{"formula": "AuGaSeTe", "sg": "Cc, no. 9", "xc": "strained cells' levels (r2SCAN, without spin-orbit coupling)", "electron deformation potential [eV]": 1.4}
{"formula": "Cd2S3Zn", "sg": "Imm2, no. 44", "xc": "strained cells' levels (r2SCAN, without spin-orbit coupling)", "electron deformation potential [eV]": 4.7}
{"formula": "CaSnSr", "sg": "Pnma, no. 62", "xc": "strained cells' levels (r2SCAN, without spin-orbit coupling)", "electron deformation potential [eV]": 2.5}
{"formula": "Cu2Al2Te3S", "sg": "C2", "xc": "strained cells' levels (r2SCAN, without spin-orbit coupling)", "electron deformation potential [eV]": 3.3}
{"formula": "Ag2InGaSe4", "sg": "I-4", "xc": "strained cells' levels (r2SCAN, without spin-orbit coupling)", "electron deformation potential [eV]": 4.7}
{"formula": "Bi2In4Se9", "sg": "P-3c1", "xc": "strained cells' levels (r2SCAN, without spin-orbit coupling)", "electron deformation potential [eV]": 3.7}
{"formula": "CdAlAsSe", "sg": "R3m", "xc": "strained cells' levels (r2SCAN, without spin-orbit coupling)", "electron deformation potential [eV]": 5.6}
{"formula": "O3Rb2Sn2", "sg": "R-3m, no. 166", "xc": "strained cells' levels (r2SCAN, without spin-orbit coupling)", "electron deformation potential [eV]": 3.4}
{"formula": "beta-gallium(II) telluride", "xc": "strained cells' levels (r2SCAN, without spin-orbit coupling)", "electron deformation potential [eV]": 2.8}
{"formula": "Mg2SeS", "sg": "R-3m", "case": "temperature: 900, bands: hse06, carriers: electrons, doping: 19", "xc": "strained cells' levels (r2SCAN, without spin-orbit coupling)", "electron deformation potential [eV]": 1.3}
{"formula": "Cu4HfSe4", "sg": "I-42m, no. 121", "xc": "strained cells' levels (r2SCAN, without spin-orbit coupling)", "electron deformation potential [eV]": 4.8}
{"formula": "Bi3W2AsO12", "sg": "P1", "xc": "strained cells' levels (r2SCAN, without spin-orbit coupling)", "electron deformation potential [eV]": 3.0}
{"formula": "O8SnW2", "sg": "P2/c, no. 13", "xc": "strained cells' levels (r2SCAN, without spin-orbit coupling)", "electron deformation potential [eV]": 2.6}
{"formula": "cubic spinel zinc indate", "xc": "strained cells' levels (r2SCAN, without spin-orbit coupling)", "electron deformation potential [eV]": 5.1}
{"formula": "Al2PbTe4", "sg": "P4/nbm, no. 125", "xc": "strained cells' levels (r2SCAN, without spin-orbit coupling)", "electron deformation potential [eV]": 2.0}
{"formula": "BiInTe", "sg": "Pnma, no. 62", "xc": "strained cells' levels (r2SCAN, without spin-orbit coupling)", "electron deformation potential [eV]": 3.6}
{"formula": "Ga2GeTe", "sg": "I-42d, no. 122", "case": "temperature: 600, bands: hse06, carriers: electrons, doping: 19", "xc": "strained cells' levels (r2SCAN, without spin-orbit coupling)", "electron deformation potential [eV]": 7.8}
{"formula": "AgInS5Zn3", "sg": "P1, no. 1", "xc": "strained cells' levels (r2SCAN, without spin-orbit coupling)", "electron deformation potential [eV]": 5.3}
{"formula": "InSiTe3", "sg": "R-3, no. 148", "case": "temperature: 600, bands: hse06, carriers: electrons, doping: 19", "xc": "strained cells' levels (r2SCAN, without spin-orbit coupling)", "electron deformation potential [eV]": 1.3}
{"formula": "BaSSe2", "sg": "P21, no. 4", "case": "temperature: 600, bands: hse06, carriers: electrons, doping: 19", "xc": "strained cells' levels (r2SCAN, without spin-orbit coupling)", "electron deformation potential [eV]": 0.7}
{"formula": "InSb3Se6", "sg": "P21/m, no. 11", "xc": "strained cells' levels (r2SCAN, without spin-orbit coupling)", "electron deformation potential [eV]": 2.9}
{"formula": "Sb2Se2Te", "sg": "C2/m, no. 12", "xc": "strained cells' levels (r2SCAN, without spin-orbit coupling)", "electron deformation potential [eV]": 2.9}
{"formula": "aluminum monotelluride", "sg": "P63/mmc, no. 194", "xc": "strained cells' levels (r2SCAN, without spin-orbit coupling)", "electron deformation potential [eV]": 3.9}
{"formula": "CuGeSe7Y3", "sg": "P63, no. 173", "xc": "strained cells' levels (r2SCAN, without spin-orbit coupling)", "electron deformation potential [eV]": 1.9}